1. CsRbGd₂O₄ (space group P-6m2, hexagonal): r2SCAN ab-plane hole mass 5.4 m_e, mh* (∥ c) 17 m_e
2. LaSc₂Al₃ (space group P4/mmm, tetragonal): r2SCAN Re εr at 633 nm wavelength -3.1, imaginary part of the dielectric function at 633 nm 26
3. Ni₁₂IrGe₃ (space group P4/mmm, tetragonal): r2SCAN plasma frequency 2.70 eV, root mean square (RMS) electron velocity on the Fermi surface 1.95 ×10⁵ m/s, interconnect figure of merit ρλ 16.1 ×10⁻¹⁶ Ω m², min. plasma freq. 2.07 eV, plasma frequency along the direction where it is highest 2.96 eV, electrical resistivity times electron mean free path (ρ·λ) for transport along the best axis 13.7 ×10⁻¹⁶ Ω m²
4. SrTiOsO₆ (space group C2, monoclinic): r2SCAN electric field gradient (EFG) Vzz at titanium nuclei -2.62 ×10²¹ V/m², (Vxx − Vyy)/Vzz at the Ti site 0.97, magnitude of CQ(Ti) 15.7 MHz, highest NQR transition frequency for Ti 3.01 MHz